Simulation summary

According to DFT (LDA), titanium at the antimony position (Ti_Sb) (site 2 of 2) in Bi2 Ge1 Sb2 Te7 [P3m1] (1-in-6 replacement) (remark: doubtful: it includes the strain energy of another functional's geometry) has a substitution energy of -0.71 eV. According to PET-OMat-S (machine-learned potential), AuCuIn2 [P-3m1] has a formation energy per atom of -0.12 eV atom⁻¹.